## GaNi3 [No. 221]
PBEsol results
net moment: 0.19 μB/atom
lab value: GaNi3 (Pm-3m): saturation moment per atom = 0.122 μB (doped with 1 at.% Fe; printed per Fe atom, magnetization)

## CuCl2, sheet, +3% uniaxial strain in its plane, at right angles to a shortest lattice vector
r2SCAN results
remark: doubtful
net moment: 0.33 μB/atom

## Sn2Mn3V3 [No. 38]
PBEsol results
net moment: 0.36 μB/atom

## MoLa2N2O2 [No. 187], external pressure of 1.5 GPa
WC results
net moment: 0.14 μB/atom

## FeTeO4 [No. 65]
HSE06 results
remark: not the ground state
net moment: 0.70 μB/atom

## Mn5CdSe6 [No. 12]
WC results
remark: not the ground state
net moment: 1.90 μB/atom

## Fe4SbAs [No. 99], under biaxial strain of -3.6% in the (110) plane
r²SCAN+rVV10 results
net moment: 1.64 μB/atom

## Cu2Mn2AsBi [P4mm]
PBEsol results
net moment: 1.31 μB/atom

## CrTaNbC3 [Amm2], spins alternating (100) planes
RPBE results
net moment: 0.00 μB/atom

## Ni3Co3Fe2 [No. 115], under biaxial strain of -1% in the (001) plane
PBE results
net moment: 1.50 μB/atom

## CuFeOS [P4/nmm]
PBE results
net moment: 1.02 μB/atom

## CoRh [P3m1], on the lattice of CoFe
LDA results
remark: doubtful
net moment: 0.26 μB/atom